According to DFT-HSE06, TlAuCl4 [C2/m] has a computed band gap of 1.7 eV.
At the DD-RSH-CAM with spin-orbit coupling level, Cd2SeBr2 [R-3m] shows a computed excess of the least direct gap over the band gap by DD-RSH-CAM of 0.21 eV.
According to DFT-r2SCAN, Ra2ZnTeO6 [Fm-3m] has a formation energy of -2.1 eV per atom.
At the DFT-PBE level, LiBeH2(BH4) [P1] shows a density of 0.49 g/cm³, an energy above competing phases of 79 meV/atom and a cohesive energy of 2.96 eV/atom.